Simulation summary

Crystal	Space group	Case	Functional	Remark	Result	lab value
Mn2TiO6	P-31m	-	LDA (VWN)	not the ground state	maximum site-projected spin moment 2.484 μ_B	-
CrPbInF6	P3	-	LDA+U+SOC	-	maximum site-projected spin moment 2.950 μ_B; highest atom-resolved orbital moment m_L in absolute value 0.044 μ_B	-
MnBaPF	P4/nmm	-	DFT-HSE06	-	maximum site-projected spin moment 4.507 μ_B	-
MoKCs2Br3F3	Fmm2	-	PBEsol+SOC	-	maximum site-projected spin moment 2.446 μ_B; highest atom-resolved orbital moment m_L in absolute value 0.071 μ_B	-
Al4CoAs4Se	R3m	-	DFT-HSE06	-	maximum site-projected spin moment 2.599 μ_B	-
FeScF6	R-3	on the lattice of FeAuF6	LDA+U	-	maximum site-projected spin moment 4.244 μ_B	-
VGdO4	P4/nbm	-1% [110] uniaxial strain	MGGAC	-	maximum site-projected spin moment 6.788 μ_B	-
VClBr3	Pmn21	-	r²SCAN+rVV10	-	maximum site-projected spin moment 0.969 μ_B	-
Ba2ErBiO6	Fm-3m	-	LDA+U	-	maximum site-projected spin moment 2.934 μ_B	-
CdMnIn2F6	Fm-3m	with the lattice vectors of In2MnZnF6	DFT-HSE06	-	maximum site-projected spin moment 4.380 μ_B	-
NdNaSe2	R-3m	-	DFT-HSE06	-	maximum site-projected spin moment 2.995 μ_B	-
NiSr2BaO4	C2/c	at p = 2.5 GPa	DFT-r2SCAN	-	maximum site-projected spin moment 1.363 μ_B	-
MoYO3	Pnma	-	MS-PBEl	not the ground state	maximum site-projected spin moment 2.436 μ_B	-
ilmenite-type MnNiO3	R-3	-3% biaxial strain in the (0001) plane	optB88-vdW+U	-	maximum site-projected spin moment 2.861 μ_B	unstrained MnNiO3 (R-3): ordered moment = 2.2 μB (for Mn, neutron diffraction)
VCa5O6	C2/m	-2% [010] uniaxial strain	r²SCAN+D3(BJ)	not the ground state	maximum site-projected spin moment 2.408 μ_B	-
MnRb2Cl5Br	I4mm	-	DFT-HSE06	-	maximum site-projected spin moment 3.364 μ_B	-
VRb2Cl3F	Immm	+1.6% [001] uniaxial strain	r²SCAN+D3(BJ)	not the ground state	maximum site-projected spin moment 2.395 μ_B; strain-induced change in total energy 1.062 meV/atom; σ_uniaxial (tensile > 0) 0.834 GPa	-
Ni2TiCoN	P4/mmm	with the lattice vectors of CoPtNi2N	DFT-HSE06	doubtful	maximum site-projected spin moment 1.718 μ_B	-
GaV3O8	Cm	-1.2% [010] uniaxial strain	DFT-r2SCAN	-	maximum site-projected spin moment 0.761 μ_B; strain-induced change in total energy 1.179 meV/atom; σ_uniaxial (tensile > 0) -2.839 GPa	-
FeInB2O6	R-3	ε = +2% along [11-20], all other strain components zero	r²SCAN+rVV10	not the ground state	maximum site-projected spin moment 4.134 μ_B	-
NdTeF	Cmme	-	N12	-	maximum site-projected spin moment 3.146 μ_B	-
IrCoF6	R-3	at p = 3 GPa	HISS	-	maximum site-projected spin moment 2.749 μ_B	-
GaCrCu2O4	C2/m	-	PBEsol+SOC	-	maximum site-projected spin moment 2.707 μ_B; highest atom-resolved orbital moment m_L in absolute value 0.028 μ_B	-
NiSiO3	R-3	ε = -2.25% along [0001], all other strain components zero	SCAN	-	maximum site-projected spin moment 1.681 μ_B	-